Simulation summary

RPBE + dilute-defect thermodynamics gives a Si vacancy (VSi) in calcium monosilicide (Cmcm, no. 63) (remark: not checked against measurements) an effective energy of formation of the defect at low temperature, stoichiometric crystal of 1.24 eV.